DFT results

Formula, Symmetry, Case, Theory, Remark, Result, experiment
FeSe, Fm-3m, -, DFT (PBE), not the ground state, bulk modulus K 65 GPa, FeSe (P4/nmm): bulk modulus = 31 GPa (high-resolution neutron powder diffraction)
Ir2CoSi6, I4/mmm, -, PET-OMat-S (machine-learned potential), -, ΔE_f -0.47 eV per atom, -
Ru5W2Ta3, P2/m, +1% biaxial strain in the (001) plane, r2SCAN meta-GGA, -, density of states within about 0.2 eV of the Fermi energy 0.556 states/eV per atom, -
PtCu2, C2/m, -, DFT (PBEsol), -, density of states within about 0.2 eV of the Fermi energy 0.461 states/eV per atom, -